DFT results

At the r2SCAN level, Cu1 Ga1 U1 (P-62m, #189) shows a total magnetic moment per atom of 0.95 μ_B/atom.